Calculated properties

Q: What does DFT-r2SCAN give for Ba3InRh2O9 (space group P63/mmc)?
A: The largest on-site spin moment (sphere-integrated) is 0.72 Bohr magnetons.